Calculated properties

rSCAN predicts that SrGa6 in P4/mmm has a density of states within about 0.4 eV of the Fermi level of 0.275 states/eV per atom.
HISS gives CaGePt in Imm2, no. 44 a density of states within about 0.4 eV of the Fermi level of 0.285 states/eV per atom.